At the r²SCAN+U level, a (101̄1) slab of calcite-type MnCO₃ (terminated by half a layer of MnO₂, with CO beneath) shows a surface energy of 0.76 J/m².
According to r2SCAN, a (101̄4) slab of Ba₂NF (No. 166) (Ba-terminated, with NF beneath) has a surface energy of 0.33 J/m².
At the r2SCAN level, a (110) slab of ScRh₂Al (No. 225) (ScRh₂Al-terminated, with ScRh₂Al beneath) shows a surface energy of 1.98 J/m².
At the r2SCAN level, a (001) slab of TmNiGa₂ (No. 63) (Ga-terminated, with TmNi beneath) shows a surface energy of 1.72 J/m².
According to r2SCAN, the (001) surface of Ti3CO3 (P21/m) (ending in TiO2 over Ti2C) has a surface energy of 0.84 J/m².
At the r²SCAN+rVV10 level, a (111̄) slab of C₂₀H₁₂Cd₃N₁₄S₆ (No. 2) (S-terminated, with S and HS beneath) shows a surface energy of 0.12 J/m².
According to r2SCAN, a (010) slab of ScTi₂Sn (No. 63) (Sc-terminated, with Sn beneath) has a surface energy of 0.85 J/m².
According to r2SCAN, a (100) slab of ordered Hf₀.₈Zr₀.₂N (No. 87) (terminated by half a layer of ZrN, with HfN beneath) has a surface energy of 2.11 J/m².
According to r2SCAN, a (110) slab of AgHg₂BS₄ (No. 31) (Ag-terminated, with S beneath) has a surface energy of 0.21 J/m².
According to r2SCAN, a (100) slab of Sr₃Ga₃N₅ (No. 2) (N-terminated, with 2 Sr beneath) has a surface energy of 0.92 J/m².
According to r²SCAN+U, a (0001) slab of RbW₃Cl₉ (No. 147) (Rb-terminated, with 6 Cl beneath) has a surface energy of 0.09 J/m².
According to r²SCAN+rVV10, the (010) surface of Cs2HgI4 (P21/m) (ending in I over Cs2HgI2) has a surface energy of 0.15 J/m².
At the r2SCAN level, a (100) slab of Y₁₁Ni₄In₉ (No. 65) (terminated by half a layer of Y, with Y beneath) shows a surface energy of 1.25 J/m².
According to r2SCAN, the (010) surface of W3B (Cmcm) (ending in B over 2 W) has a surface energy of 3.09 J/m².
At the r2SCAN level, a (001) slab of SrNi₂Si₂ (No. 63) (terminated by half a layer of Sr, with Si beneath) shows a surface energy of 1.00 J/m².
According to r²SCAN+rVV10, a (100) slab of Y₃GaS (No. 63) (Y₃GaS-terminated, with Y₃GaS beneath) has a surface energy of 1.38 J/m².